Al1 In1 La14 (P4/mmm), point defect In_{La}⁰ (site 3 of 5), 32 atoms per supercell, pure elements as reference; PBEsol; formation enthalpy: -0.34 eV
Al2 La1 Si2 (I4/mmm), point defect Si_{Al}⁰, 45 atoms per supercell, pure elements as reference; r²SCAN; formation enthalpy: 1.15 eV
BaScB2O6 (R-3), neutral Sc-on-Ba antisite, 40-atom cell, from the pure elements; r²SCAN (remark: doubtful); formation enthalpy: -0.02 eV
Mg1 Rh1 Y2 (P4/mmm), point defect Vac_{Rh}⁰, 32 atoms per supercell, pure elements as reference; r2SCAN+SOC (remark: doubtful: it includes the strain energy of another functional's geometry); formation enthalpy: 1.88 eV
HfZrMoRh (P4mm), neutral Mo vacancy, 32-atom cell, from the pure elements; r²SCAN; formation enthalpy: 1.98 eV
Ge7 Si2 Sn3 (C2), point defect Ge_{Si}⁰, 36 atoms per supercell, pure elements as reference; SCAN (remark: doubtful: it includes the strain energy of another functional's geometry); formation enthalpy: -0.15 eV
Hf3 Se4 Te2 (P3m1), point defect Vac_{Te}⁰ (site 2 of 2), 36 atoms per supercell, pure elements as reference; PET-OMat-S (machine-learned potential) (remark: doubtful: it includes the strain energy of another functional's geometry); formation enthalpy: 2.53 eV
ScMo2Fe9 (R-3m), neutral Sc-on-Mo antisite, 36-atom cell, from the pure elements; r²SCAN (remark: doubtful: it includes the strain energy of another functional's geometry); formation enthalpy: -0.55 eV